DFT results

Calculations on LiGaGe-type LiBeSb in No. 186 with HSE06+D3 yield an E_form of -0.38 eV per atom.
Calculations on calcite CaCO3 in R-3c with r²SCAN yield an E_form of -2.43 eV per atom. Experimentally, it has a formation enthalpy of -1206.9 kJ/mol (calcite).
Calculations on HgAl2S4 in I-4 with r2SCAN+rVV10 yield an E_form of -0.99 eV per atom.
With r2SCAN+rVV10, we obtain for MgBeSe2 in I-42d an E_form of -1.16 eV per atom.
With r²SCAN, we obtain for ZrFe3Si2 in P6/mmm an E_form of -0.48 eV per atom.
With HSE, we obtain for Sr4(CN2)N2 in Pnma an E_form of -0.67 eV per atom.
Calculations on AgCdAlTe3 in Cm with HSEsol yield an E_form of -0.47 eV per atom.
Calculations on MgTiMoSe4 in No. 8 with r²SCAN yield an E_form of -1.05 eV per atom.
With DFT-LDA, we obtain for ScGe2 in No. 63 an E_form of -0.68 eV per atom.
Calculations on Sc2CuSi3 in No. 191 with r²SCAN yield an E_form of -0.63 eV per atom.
Calculations on V5Se4 in I4/m (no spin) with r²SCAN yield an E_form of -0.73 eV per atom.
Calculations on Cs2SiAs2 in No. 72 with r²SCAN yield an E_form of -0.61 eV per atom.